DFT results

[r²SCAN] AgPd₂Sr₂ in Immm, orthorhombic: modulus of elasticity in shear = 22.5 GPa, tensile modulus = 60.0 GPa, Poisson's ratio ν = 0.33, ρ_calc = 6.75 g/cm^3, B = 58.7 GPa, universal anisotropy index A^U = 0.72
[r2SCAN+rVV10] PdLa₆Te₂ in P-62m, hexagonal: N(E_F) including spin-orbit coupling = 0.80 per eV per atom
[r²SCAN] FrRb2Ga9 in I-4m2: energy spacing of the two uppermost valence bands = 0.39 eV
[r²SCAN] VAg₃O₄ in Pmn2₁, orthorhombic: electron effective mass for density of states calculations = 1.1 m_e, effective density of states for electrons at room temperature = 2.9e+19 cm^-3, energy separation to the next conduction band = 1.46 eV, hole effective mass = 1.9 m_e, m_h* (DOS) = 3.5 m_e, effective density of states for holes at room temperature = 1.6e+20 cm^-3
[r²SCAN] CaPt6Ga12 in R-3m: unscreened free-electron (Drude) plasma energy = 2.27 eV, lowest plasmon frequency = 15.34 eV, solar absorptance of an opaque sample = 42 %, visible light transmittance of a 10 nm film = 15 %, spectral width of the hyperbolic regime = 0.00 eV, mean imaginary dielectric constant ε₂ due to interband transitions at wavelengths of 800 to 2500 nm = 33
[r2SCAN+rVV10] MgSbS2I in C2/m: m_e* along b = 0.20 m_e, electron effective mass along a direction 12° from [101] = 0.89 m_e, electron effective mass along a direction 4° from [10−1] = 4.1 m_e
[r2SCAN+rVV10] TiBeRbTe₃ in P2₁/m, monoclinic: per-atom electron population of the occupied Rb(4p) states = 6.0, occupied Rb 4p band centre relative to E_F = -12.16 eV, per-atom electron population of the occupied Ti(3d) states = 2.8, occupied Ti 3d band centre relative to E_F = -1.90 eV, per-atom electron population of the occupied Te(5s) states = 1.7, occupied Te 5s band centre relative to E_F = -11.34 eV
[r²SCAN] HfAg₂BaF₈ in P2/m, monoclinic: bulk modulus B = 41 GPa
[r2SCAN shifted to the HSE06 gap] PuCr₂Li₃Se₆ in C2/m, monoclinic: refractive index n for 589 nm light polarised normal to (001) = 2.76, refractive index n along [100] at λ = 589 nm = 3.03, refractive index along the b axis at 589 nm = 3.25
[r²SCAN] In₃Pt₂Mg₄ in C2/m, monoclinic: D(E_F) = 0.25 per eV per atom
[HSE06] BaC₂ in C2/c, monoclinic: theoretical smallest direct gap = 3.35 eV, theoretical E_g^SOC = 3.25 eV
[r2SCAN+rVV10] BiSnAs in C2/m, monoclinic: lightness (L*) = 78, colour parameter a* = 0.00, b* = -4, chroma (C*_ab) = 4
[r²SCAN] Hf₃Sc in Pmmn, orthorhombic: N(E_F) including spin-orbit coupling = 0.68 per eV per atom, binding energy per atom relative to free atoms (SOC included) = 5.52 eV per atom
[r²SCAN] RuThAsN in P4/nmm, tetragonal: reflectance at a wavelength of 450 nm = 40 %, reflectance at a wavelength of 550 nm = 43 %, reflectance at a wavelength of 633 nm = 49 %, reflectance at a wavelength of 650 nm = 50 %
[r²SCAN] LuBi3O6 in R-3: bandgap pressure coefficient α_P = -57.6 meV/GPa, theoretical hydrostatic deformation potential of the gap (dE_g/dlnV) = 3.50 eV, theoretical slope of the minimum direct gap vs. ln(V/V_0) = 1.88 eV, B = 60.7 GPa
[r2SCAN+rVV10 shifted to the HSE06 gap] C18H20N2NiO4 in P-1: absorption threshold for vertical transitions at α = 1 μm⁻¹ = 3.55 eV, theoretical blueshift of the absorption onset from the bandgap = 0.38 eV, absorption threshold for vertical transitions at α = 10 μm⁻¹ = 3.74 eV, coefficient of direct absorption for 589 nm light = 0.00 per μm, ideal PCE at 0.5 μm absorber thickness (direct transitions only) = 1.1 %